initially clean Si(100)-p(2×2) (asymmetric dimers) with 3.4 Cl/nm² added, recoil ejection of Cl from the surface, outermost Cl atom with 1 Cl-Si bond to the surface, recoil along the outward surface normal, 1.18 nm² cell, 0 K
functional: DFT-r2SCAN
pre-kick Cl-Si surface-attachment bond length: 2.06 Å
Bader charge on the kicked Cl atom before the kick: -0.74 e